First-principles data

crystal	symmetry	theory	volume [Å³/atom]
CoMoSi4	R-3m	DFT-PBEsol	14